Computed values

When B$_{3}$CsO$_{9}$Zn$_{4}$ [P2/c] (600 K) is calculated with DFT-r2SCAN, the frequency below which heat is carried (50%) is 42 cm-1 and the frequency below which heat is carried (90%) is 122 cm-1.
When Ca6TiO8 [Fm-3m] (at 300 K) is calculated with DFT-r2SCAN, the lattice thermal conductivity is 8.0 W/(m K), the isotopically pure lattice thermal conductivity is 8.0 W/(m K), the lattice thermal conductivity in 100 nm grains is 5.0 W/(m K), the lattice thermal diffusivity is 3.3 mm²/s, the isochoric heat capacity is 2.42 MJ/(m³ K) and the heat capacity weighted anharmonic linewidth percent of frequency is 2.1.
We ran r2SCAN+SOC on 1T-TiS2 [P-3m1] (remark: The undoped crystal's own electrons and holes change the coefficient by 10 μV/K or more up to 10¹⁹ per cm³ at 300 K, up to 10²⁰ at 600 K and up to 10²⁰ at 900 K, and the second set's often at heavier doping and lower temperature too. Those values hang on the gap, and on giving electrons and holes the same relaxation time. r2SCAN usually makes a gap too narrow. HSE06 gives these bands a gap of 0.57 eV) and found that its undoped Seebeck coefficient with scattering by density of states (300 K) is 196 μV/K, its undoped Seebeck coefficient with scattering by density of states (600 K) is 115 μV/K and its undoped Seebeck coefficient with scattering by density of states (900 K) is 98 μV/K.
When AuC$_{2}$LaO$_{6}$ [C2/c] is calculated with DFT-r2SCAN (remark: without LO-TO splitting), the top optical phonon is 1573 cm-1.
We ran DFT-r2SCAN on Ca3(BO3)P [P63/mmc] and found that its hole Frohlich coupling is 4.45, its hole polaron binding is 231 meV and its mean longitudinal polar phonon is 49 meV.
We ran r2SCAN+rVV10 on Zn2Sn2SbP3 [C2] (at 600 K) and found that its median free path (heat carriers) is 100 nm, its median speed (heat carriers) is 2.4 km/s and its median lifetime (heat carriers) is 42 ps.
We ran r2SCAN+rVV10 and r2SCAN on CdHgS$_{2}$ [Pmn2$_{1}$] (remark: signs depend on the cell's orientation) and found that its piezoelectric strain coefficient (d15) is 25.0 pC/N, its piezoelectric strain coefficient (d24) is 23.5 pC/N, its piezoelectric strain coefficient (d31) is 8.5 pC/N, its piezoelectric strain coefficient (d32) is 7.1 pC/N and its piezoelectric strain coefficient (d33) is -14.6 pC/N.
We ran DFT-r2SCAN on AsCuGeS [R3m] (600 K) and found that its cubic forces at classical thermal displacements percent of harmonic is 25, its four phonon percent of heat carrying phonons scattering is 24 and its tunnelling percent of conductivity is 2.